Calculated properties

| Compound | Symmetry | Functional | Elastic shear modulus [GPa] | Elastic modulus (E) [GPa] | Poisson's ratio | ρ_calc [g/cm3] | Bulk modulus B [GPa] | A^U | measured |
|---|---|---|---|---|---|---|---|---|---|
| Ni12Li2P7 | P-6, No. 174 | r2SCAN | 51.4 | 140 | 0.36 | 6.39 | 167 | 0.36 | - |
| AgYSb2 | P4/nmm, No. 129 | r2SCAN | 32.5 | 84.4 | 0.30 | 7.43 | 68.2 | 0.42 | - |
| Ta3ZrB4 | Pmm2, No. 25 | r2SCAN | 201 | 481 | 0.19 | 12 | 262 | 0.15 | - |
| C11H10ClCuN3O2 | P-1, No. 2 | r2SCAN+rVV10 | 7.4 | 19.2 | 0.31 | 1.90 | 14.9 | 4.9 | - |
| MoW3Te2Se4S2 | P3m1, No. 156 | r2SCAN+rVV10 | 36.2 | 88.1 | 0.22 | 8.41 | 40.1 | 3.8 | - |
| Zn3Cu2Ca | P6/mmm, No. 191 | r2SCAN | 39.5 | 103 | 0.30 | 6.26 | 84.2 | 0.06 | - |
| rhombohedral Zn3B7O13Cl boracite | - | r2SCAN | 96.2 | 238 | 0.24 | 3.88 | 151 | 0.07 | - |
| Au6BaGe2 | P4/mmm, No. 123 | r2SCAN | 23.7 | 64.8 | 0.37 | 13.1 | 79.9 | 1.7 | - |
| Ba8RhPdPt2 | Cmmm | r2SCAN | 10.8 | 28.1 | 0.30 | 5.44 | 23.7 | 0.17 | - |
| AlZn2BaGe | I4mm, No. 107 | r2SCAN | 38.2 | 93.4 | 0.22 | 5.55 | 56.0 | 0.41 | - |
| Al3Zr2Hf2 | P6/mmm, No. 191 | r2SCAN | 88.8 | 212 | 0.19 | 7.57 | 116 | 0.04 | - |
| SrCaMgSi2O7 | P21 | r2SCAN | 44.7 | 116 | 0.29 | 3.34 | 92.7 | 0.26 | - |
| NbLaSr2O6 | C2/m, No. 12 | r2SCAN | 46.8 | 126 | 0.34 | 5.50 | 131 | 2.1 | - |
| CuCoCrF6 | P-31c | r2SCAN+U | 16.9 | 47.1 | 0.39 | 4.48 | 66.1 | 1.5 | - |
| TiMnLaSrO6 | P1, No. 1 | r2SCAN+U | 76.8 | 199 | 0.30 | 5.84 | 162 | 0.28 | - |
| LaFe2Ga8 | Pbam | r2SCAN | 60.7 | 148 | 0.22 | 7.34 | 88.3 | 0.03 | - |
| Pt2Ag | P-3m1 | r2SCAN | 59.9 | 164 | 0.37 | 17.5 | 206 | 1.9 | - |
| Mg8RhGa2 | C2/m | r2SCAN | 30.5 | 76.7 | 0.26 | 3.40 | 52.8 | 0.81 | - |
| CuSc2Se4 | Fd-3m | r2SCAN | 22.6 | 61.2 | 0.35 | 4.84 | 68.7 | 0.14 | - |
| In3Pt2PdZr3 | P-62m, No. 189 | r2SCAN | 63.1 | 166 | 0.31 | 10.6 | 146 | 0.50 | - |
| CuCoSiS4 | Imma | r2SCAN | 70.5 | 176 | 0.25 | 4.25 | 116 | 0.29 | - |
| NiSeO4 | Cmcm, No. 63 | r2SCAN+U | 49.4 | 124 | 0.25 | 4.77 | 77.8 | 0.53 | density = 4.808 g/cm³ (NiSO4 type, 298 K, X-ray density, X-ray powder diffraction) |
| V2C | Pnma, No. 62 | r2SCAN | 133 | 339 | 0.27 | 5.85 | 245 | 0.49 | V2C (hexagonal, P63/mmc): density = 5.75 g/cm³ (theoretical) |
| Rh2Y2Ca | P4/mbm, No. 127 | r2SCAN | 21.3 | 58.6 | 0.38 | 6.16 | 79.4 | 0.82 | - |
| Au5Pt | C2/m, No. 12 | r2SCAN | 23.7 | 68.0 | 0.43 | 19.1 | 168 | 1.7 | - |
| Co4Ti3Sc | P4/mmm, No. 123 | r2SCAN | 84.5 | 212 | 0.26 | 6.35 | 145 | 0.00 | - |
| Ba3CrN3 | P63/m | r2SCAN | 20.9 | 52.2 | 0.25 | 5.12 | 28.4 | 0.87 | - |
| YAlTe2 | Pm | r2SCAN+rVV10 | 38.0 | 93.0 | 0.22 | 5.82 | 55.7 | 0.50 | - |
| HfGd2O5 | C2/c, No. 15 | r2SCAN | 50.5 | 135 | 0.34 | 8.20 | 135 | 1.1 | - |
| Pt2ZrCa | P4/mmm, No. 123 | r2SCAN | 40.2 | 107 | 0.33 | 10.6 | 101 | 0.19 | - |
| C8H7O9Tb | P-1, No. 2 | r2SCAN+rVV10 | 23.3 | 58.8 | 0.26 | 2.93 | 39.6 | 1.3 | - |
| GaHf2 | I4/mcm, No. 140 | r2SCAN | 71.0 | 179 | 0.26 | 12.1 | 125 | 0.34 | - |